Task: estimate the LDA result for the point defect Zn_Ni (site 1 of 5) in Fe5Pt4Ni7 in Pmmm, no. 47 (14.3% Zn).
Answer: density of states N(E) averaged over approximately EF ± 0.4 eV 1.037 states/eV per atom, degree of spin polarisation around EF -43.42 %, net μ_spin per cell 18.71 μB and largest single-site spin moment (m_max) 2.834 μB

Q: What does HSE06 give for the point defect He_i (q = 0) in AuInSn in F-43m, no. 216 (24-atom cell) (remark: doubtful)?
A: The density of states N(E) averaged over approximately EF ± 0.4 eV is 0.254 states/eV per atom.

Q: What does HSE12 give for the point defect Bi_i (q = 0) in Bi5S8 in F-43m, no. 216 (26-atom cell)?
A: The density of states N(E) averaged over approximately EF ± 0.4 eV is 0.075 states/eV per atom.

Q: What does HSEsol give for BaZnCdGa2 in C2, no. 5?
A: The density of states N(E) averaged over approximately EF ± 0.4 eV is 0.380 states/eV per atom.

Q: What does PBEsol give for Mg4Au2Sn in R-3m, no. 166?
A: The density of states N(E) averaged over approximately EF ± 0.4 eV is 0.337 states/eV per atom.

Task: estimate the r²SCAN result for the point defect Ta_Ti (site 2 of 2) in Ti3VC3 in Cmcm, no. 63 (1 in 12).
Answer: density of states N(E) averaged over approximately EF ± 0.4 eV 0.407 states/eV per atom

Q: What does HSE06 give for a neutral Hf vacancy (next to 6 Hf, 1 Sc and 5 Zr) in Sc3Hf4Zr4 in P-1 (44-atom cell)?
A: The density of states N(E) averaged over approximately EF ± 0.4 eV is 0.984 states/eV per atom.

Task: estimate the r²SCAN result for CoNi2RuCu3 in Imm2.
Answer: density of states N(E) averaged over approximately EF ± 0.4 eV 0.886 states/eV per atom, degree of spin polarisation around EF -44.63 %, largest single-site spin moment (m_max) 1.960 μB and energy of mixing ΔE_mix (reference states: CoNi3Cu3 and CoRu3Cu3, both in space group Imm2) 51.72 meV per atom